## (Ca, Zr) co-substituted perovskite SrTiO3 (4 Ca on Sr sites and 4 Zr on Ti sites per 8 formula units), single SQS, relaxed to zero stress
GGA-PBEsol results
remark: not checked against measurements; the perovskite cell's tilts and polarity may come from its cation order
energy of formation from the perovskites, 0.5 SrTiO3 + 0.5 CaZrO3: 140.4 meV per formula unit